Computed values

- free-standing (001) slab of monoclinic (P21/c) HfO2 with 7 cation layers, bare surfaces: one-shot HSE06 on r2SCAN+rVV10 orbitals and geometries (remark: not checked against measurements) surface energy (mean of both faces) 1.62 J/m2, energy relative to the bulk monoclinic (P21/c) phase 380.9 meV per cation
- isolated slab with 6 metal-atom layers built from bulk antipolar Pbca Hf0.5Zr0.5O2 in the (001) orientation, indexed with a = 10.0 Å, b = 5.2 Å, c = 5.1 Å, alternating Hf/Zr layers, coverage of 2 H2O per 53 Å² surface cell on each side: PBEsol on r2SCAN+rVV10 geometries (remark: the same calculation in r2SCAN+rVV10 missed its lab check) surface energy (mean of both faces, relative to the crystal and free H2O at 0 K) 0.45 J/m2, energy change from the bare film (per H2O taken up, negative if favorable) -2.162 eV
- isolated slab with 6 metal-atom layers built from bulk antipolar Pbca ZrO2 in the (100) orientation, Miller indices based on a 10.1 × 5.3 × 5.1 Å unit cell, relaxed in-plane lattice constants, areas taken before relaxation, unpassivated: one-shot HSE06 on r2SCAN+rVV10 orbitals and geometries (remark: not checked against measurements) surface energy (mean of both faces) 1.73 J/m2, energy relative to the bulk monoclinic (P21/c) phase 537.0 meV per cation, energy of the crystal that it was cut from relative to the bulk monoclinic (P21/c) phase 54.5 meV per cation
- tungsten disilicide, crystal surface cut parallel to the (3 3 -2) plane, C11b structure, unreconstructed, vicinal to (110), third lowest-energy edge termination in PBEsol at midway chemical potentials, whose least coordinated atom is W with 5 neighbours, with 1 fewer Si atom per period than the crystal and its terraces would have: DFT-PBEsol (remark: not checked against measurements) surface energy (chemical potentials midway between the pure elements' limits) 3.06 J/m2
- a free-standing (110) film of 13 cation layers cut from anatase (I41/amd) TiO2, bare: PBEsol on r2SCAN+rVV10 geometries (remark: not checked against measurements) surface energy (mean of both faces) 1.20 J/m2, magnitude of the difference between its faces' vacuum levels 0.01 eV